First-principles data

AlN, Ge–Zr defect pair (Ge_Al–Zr_Al), charge -1, spin 1/2, about Cs symmetry, nucleus: Al with 4 N at 1.88 to 1.90 Å, 5.3 Å from the atom with the most spin, mean of 2 alike | DD-PBE0 on HSE06 geometries | ²⁷Al CQ 1.58 MHz | site spin magnetisation (Voronoi-cell integration) 0.003 electrons
corundum (Al2O3), Cr substituting for Al (Cr_Al), charge +2, spin 1/2, about C1 symmetry, nucleus: Al with 6 O at 1.82 to 2.05 Å, 2.84 Å from the atom with the most spin | r2SCAN on HSE06 geometries (remark: the sign means little, as η is near 1) | ²⁷Al CQ 2.64 MHz
HfO2 [Pca21], Al on Hf's site next to N on O's site, charge +3, spin 1/2, on the O site with 3 Hf at a mean 2.10 Å, about C1 symmetry, nucleus: Al with 4 O at 1.79 to 1.89 Å, 1 N at 1.95 Å and 2 Hf at 2.89 to 2.91 Å, part of the defect, 1.95 Å from the atom with the most spin | HSE06 (remark: the electron may be partly the host's own) | ²⁷Al CQ 13.1 MHz | EFG asymmetry parameter η 0.70 | site spin magnetisation (Voronoi-cell integration) 0.017 electrons | s-orbital spin population in the atom's PAW sphere 0.004 electrons | p contribution to the site's PAW-sphere spin magnetisation 0.008 electrons | atomic d spin population ρd (PAW sphere) 0.005 electrons